Calculated properties

Formula; Space group; System; Theory; Remark; Result
Al1 Ca1 Ir2 Nb1; I-4m2, #119; (100) facet, 8.3 Å thick film; r2SCAN; -; "mean nearest-neighbour (NN) spacing 2.601 Å; geometric slab thickness excluding atomic radii 6.194 Å; separation of the closest pair of atoms 2.444 Å"
Au1 Ni1 Sn2; Pmmn, #59; (100) facet, 7.7 Å thick film; r2SCAN; -; "mean nearest-neighbour (NN) spacing 2.595 Å; geometric slab thickness excluding atomic radii 6.428 Å; separation of the closest pair of atoms 2.481 Å"
Ca4LaSe5; -; (001) film, about 15 Å thick ({100} on the underlying cubic axes), with Zn for the outermost Ca; PBEsol; -; "mean nearest-neighbour (NN) spacing 2.791 Å; out-of-plane distance between the outermost atoms 11.93 Å; substituent–host nearest-neighbor distance in the film 2.729 Å"
Pt1 Ta8; I4/mmm, #139; (100) facet, 4.8 Å thick film; r2SCAN; -; "mean nearest-neighbour (NN) spacing 2.711 Å; geometric slab thickness excluding atomic radii 2.887 Å; separation of the closest pair of atoms 2.692 Å"
AuNi3Sn3; Cm; (010) surface, 10.0 Å film; r2SCAN; -; "mean nearest-neighbour (NN) spacing 2.545 Å; geometric slab thickness excluding atomic radii 8.316 Å; separation of the closest pair of atoms 2.499 Å"
Au1 Nb2; -; thin film exposing the (100) face, thickness ≈ 8 Å, Ta substituted for the outermost Nb; PBEsol; -; "mean nearest-neighbour (NN) spacing 2.715 Å; out-of-plane distance between the outermost atoms 6.866 Å; substituent–host nearest-neighbor distance in the film 2.633 Å"
AgInSe2; Pna21; (100) surface, 3.7 Å film; HSE06; -; "mean nearest-neighbour (NN) spacing 2.508 Å; geometric slab thickness excluding atomic radii 2.615 Å; separation of the closest pair of atoms 2.508 Å"
Sr2HfPbO6; P21/c; (010) surface, 5.9 Å film; HSE06; -; "mean nearest-neighbour (NN) spacing 2.101 Å; geometric slab thickness excluding atomic radii 4.965 Å; separation of the closest pair of atoms 1.925 Å"
MgTi2C; R-3m; (11-20) surface, 4.6 Å film; r2SCAN; -; "mean nearest-neighbour (NN) spacing 2.266 Å; geometric slab thickness excluding atomic radii 3.012 Å; separation of the closest pair of atoms 1.993 Å"
Au1 In4 Pd1 Sr2; Amm2, #38; (010) facet, 9.1 Å thick film; r2SCAN; -; "mean nearest-neighbour (NN) spacing 2.902 Å; geometric slab thickness excluding atomic radii 6.999 Å; separation of the closest pair of atoms 2.729 Å"
Co1 V10; C2/m, #12; (110) facet, 7.7 Å thick film; r2SCAN; -; "mean nearest-neighbour (NN) spacing 2.365 Å; geometric slab thickness excluding atomic radii 7.064 Å; separation of the closest pair of atoms 2.140 Å"
Al3 V5; I4/mmm, #139; (100) facet, 3.7 Å thick film; r2SCAN; -; "mean nearest-neighbour (NN) spacing 2.503 Å; geometric slab thickness excluding atomic radii 2.738 Å; separation of the closest pair of atoms 2.396 Å"
C3 Ta2 Zr1; C2/c, #15; (010) facet, 4.8 Å thick film; r2SCAN; -; "mean nearest-neighbour (NN) spacing 2.163 Å; geometric slab thickness excluding atomic radii 3.275 Å; separation of the closest pair of atoms 2.072 Å"
Co4 Ir1 Ni3; P3m1, #156; (11-20) facet, 5.1 Å thick film; PBEsol; -; "mean nearest-neighbour (NN) spacing 2.356 Å; geometric slab thickness excluding atomic radii 3.744 Å; separation of the closest pair of atoms 2.319 Å"
B1 Co2 Fe1; -; thin film exposing the (010) face, thickness ≈ 10 Å, Ni substituted for the outermost Co; PBEsol; -; "mean nearest-neighbour (NN) spacing 2.011 Å; out-of-plane distance between the outermost atoms 8.811 Å; substituent–host nearest-neighbor distance in the film 1.960 Å"
In3 Pt2 Y2; C2/m, #12; (001) facet, 20.3 Å thick film; r2SCAN; -; "mean nearest-neighbour (NN) spacing 2.829 Å; geometric slab thickness excluding atomic radii 19.67 Å; separation of the closest pair of atoms 2.739 Å"
Cu3 In1 O2; Cmce, #64; (110) facet, 9.2 Å thick film; PBEsol; -; "mean nearest-neighbour (NN) spacing 1.930 Å; geometric slab thickness excluding atomic radii 7.000 Å; separation of the closest pair of atoms 1.830 Å"
Cd2 Pb2 Se5 Sn1; R-3m, #166; (11-20) facet, 8.4 Å thick film; r2SCAN; -; "mean nearest-neighbour (NN) spacing 2.721 Å; geometric slab thickness excluding atomic radii 7.000 Å; separation of the closest pair of atoms 2.633 Å"
Cu1 Te4 Y5; I4/m, #87; (110) facet, 20.1 Å thick film; r2SCAN; -; "mean nearest-neighbour (NN) spacing 2.893 Å; geometric slab thickness excluding atomic radii 19.33 Å; separation of the closest pair of atoms 2.629 Å"
PdAuSb2; P-3m1; (10-10) surface, 11.1 Å film; r2SCAN; -; "mean nearest-neighbour (NN) spacing 2.727 Å; geometric slab thickness excluding atomic radii 9.530 Å; separation of the closest pair of atoms 2.697 Å"
As2 Ba1 Ca1 Zn1; Cmc2₁, #36; (110) facet, 8.4 Å thick film; PBEsol; -; "mean nearest-neighbour (NN) spacing 2.654 Å; geometric slab thickness excluding atomic radii 7.827 Å; separation of the closest pair of atoms 2.377 Å"
Mn1 Pd4; I4/m, #87; (001) facet, 5.9 Å thick film; PBEsol; not the ground state; "mean nearest-neighbour (NN) spacing 2.685 Å; geometric slab thickness excluding atomic radii 3.854 Å; separation of the closest pair of atoms 2.647 Å"
ordered Cs₀.₂₅Rb₀.₇₅Au; R-3m, #166; (10-10) facet, 8.3 Å thick film; HSE06; -; "mean nearest-neighbour (NN) spacing 3.548 Å; geometric slab thickness excluding atomic radii 7.194 Å; separation of the closest pair of atoms 3.470 Å"
Fe2 Pd1 Pt1; P4/mmm, #123; (110) facet, 9.5 Å thick film; PBEsol; -; "mean nearest-neighbour (NN) spacing 2.589 Å; geometric slab thickness excluding atomic radii 7.591 Å; separation of the closest pair of atoms 2.536 Å"